First-principles data

DFT (PBEsol) predicts that Ni2CuIn (space group P4/mmm) has a density of states within about 0.2 eV of the Fermi energy of 0.342 states/eV per atom, a G$_H$ of 70.84 GPa, an E$_{Hill}$ of 185.8 GPa, a C$_{11}$ of 229.8 GPa, a C$_{12}$ of 121.1 GPa and a C$_{13}$ of 140.7 GPa.
DFT (PBEsol) gives SnInO$_4$ (space group No. 119) (biaxially strained by -2.4% in the (110) plane) a density of states within about 0.2 eV of the Fermi energy of 1.139 states/eV per atom, a strain energy of 4.632 meV/atom and a mean in-plane stress σ$_∥$ (positive = tensile) of -2.096 GPa.
DFT (PBEsol) predicts that SnCd4Se4Te (space group R3m) has a density of states within about 0.2 eV of the Fermi energy of 0.136 states/eV per atom.
r2SCAN meta-GGA gives La$_2$GaNiO$_6$ (space group No. 148) a density of states within about 0.2 eV of the Fermi energy of 0.183 states/eV per atom, a spin polarization P close to the Fermi level of 100 % and a maximum local spin moment of 0.982 Bohr magnetons.
rMS-RPBEl gives MnTe2 (space group R-3m) (-1.6% biaxial strain in the (0001) plane) a density of states within about 0.2 eV of the Fermi energy of 0.460 states/eV per atom, a spin polarization P close to the Fermi level of 52.86 % and a maximum local spin moment of 3.322 Bohr magnetons. Measurements on unstrained MnTe2 (cubic, Pa-3) find an ordered moment of 5 μB (for Mn, 4.2 K).
AM05 predicts that LuNi2 Laves phase (space group Fd-3m) (on the lattice of PuNi2) (remark: doubtful: a control may not isolate what it is meant to, or may not be quite as described) has a density of states within about 0.2 eV of the Fermi energy of 0.520 states/eV per atom.
DFT (PBEsol) gives Mn$_4$Co$_3$Ni (space group No. 38) (at the lattice parameters of Ti$_4$Co$_3$Ni) a density of states within about 0.2 eV of the Fermi energy of 1.007 states/eV per atom, a spin polarization P close to the Fermi level of 25.82 % and a maximum local spin moment of 3.312 Bohr magnetons.
DFT (PBEsol) gives V$_3$Nb$_3$Ge$_2$Si (space group No. 189) a density of states within about 0.2 eV of the Fermi energy of 0.886 states/eV per atom, a spin polarization P close to the Fermi level of -27.49 % and a maximum local spin moment of 0.776 Bohr magnetons.
DFT (PBEsol) gives MnCoZn$_2$ (space group No. 139) (at p = 9 GPa) a density of states within about 0.2 eV of the Fermi energy of 0.568 states/eV per atom, an avg. Fermi velocity v$_F$ of 4.260 10⁵ m/s, a spin polarization P close to the Fermi level of -37.34 %, a maximum local spin moment of 3.075 Bohr magnetons, a MAE density (easy axis if positive) of 1.269 MJ/m³ and an orbital magnetic moment of the most magnetic element of 0.015 Bohr magnetons.
r2SCAN+SOC gives TaW4Cr4 (space group I4/mmm) (-2% biaxial strain in the (001) plane) a density of states within about 0.2 eV of the Fermi energy of 0.479 states/eV per atom.
rMS-RPBEl gives Y4Rh3Pt (space group P4/mmm) (+3% biaxial strain in the (110) plane) a density of states within about 0.2 eV of the Fermi energy of 0.518 states/eV per atom.
vdW-DF2 predicts that NiPtAl2 (space group P4/mmm) (+1.5% shear strain between [100] and [001]) has a density of states within about 0.2 eV of the Fermi energy of 0.430 states/eV per atom, an avg. Fermi velocity v$_F$ of 6.669 10⁵ m/s, a strain energy of 0.688 meV/atom and a shear component of the stress tensor of 1.027 GPa.
HSE06 hybrid DFT predicts that MgSc2CSn (space group P4/mmm) has a density of states within about 0.2 eV of the Fermi energy of 0.072 states/eV per atom.
r2SCAN+rVV10 predicts that NiPtBi3 (space group P21/m) (+0.75% uniaxial strain along [001]) has a density of states within about 0.2 eV of the Fermi energy of 0.474 states/eV per atom.
HISS predicts that B2 VRu has a density of states within about 0.2 eV of the Fermi energy of 1.127 states/eV per atom and an avg. Fermi velocity v$_F$ of 4.333 10⁵ m/s.
TASK gives RhCo$_4$ (space group No. 87) a density of states within about 0.2 eV of the Fermi energy of 0.898 states/eV per atom, a spin polarization P close to the Fermi level of -72.36 % and a maximum local spin moment of 1.961 Bohr magnetons.
rSCAN gives GeSi$_6$C (space group No. 38) a density of states within about 0.2 eV of the Fermi energy of 0.065 states/eV per atom.
HSE06 hybrid DFT predicts that PdPtB (space group No. 10) (biaxially strained by +2.25% in the (001) plane) has a density of states within about 0.2 eV of the Fermi energy of 0.224 states/eV per atom, a strain energy of 6.964 meV/atom and a mean in-plane stress σ$_∥$ (positive = tensile) of 3.744 GPa.
DFT (PBEsol) predicts that CoFe (space group No. 67) (strained +2.25% in shear between [010] and [100]) has a density of states within about 0.2 eV of the Fermi energy of 1.135 states/eV per atom, an avg. Fermi velocity v$_F$ of 2.709 10⁵ m/s, a spin polarization P close to the Fermi level of -58.25 %, a maximum local spin moment of 2.413 Bohr magnetons, a strain energy of 2.448 meV/atom and a shear component of the stress tensor of 3.145 GPa. In the lab, unstrained CoFe (Pm-3m) shows an ordered moment of 2.9 μB (for Fe).
DFT (PBEsol) predicts that SrNiCuAu (space group No. 6) (biaxially strained by -0.5% in the (100) plane) has a density of states within about 0.2 eV of the Fermi energy of 0.466 states/eV per atom, a strain energy of 0.401 meV/atom and a mean in-plane stress σ$_∥$ (positive = tensile) of -0.568 GPa.
SCAN gives SrMgIn$_2$Ga$_2$ (space group No. 164) a density of states within about 0.2 eV of the Fermi energy of 0.449 states/eV per atom.
DFT (PBEsol) predicts that Ti2WAl2 (space group C2/m) (at 15 GPa) has a density of states within about 0.2 eV of the Fermi energy of 0.643 states/eV per atom.
TM predicts that Au3AgSn3 (space group Cm) (+0.5% biaxial strain in the (100) plane) has a density of states within about 0.2 eV of the Fermi energy of 0.361 states/eV per atom and a mean in-plane stress σ$_∥$ (positive = tensile) of 0.529 GPa.
HSE06 hybrid DFT predicts that MnRu (space group Pm-3m) (remark: doubtful) has a density of states within about 0.2 eV of the Fermi energy of 0.405 states/eV per atom, a spin polarization P close to the Fermi level of 29.19 % and a maximum local spin moment of 3.825 Bohr magnetons.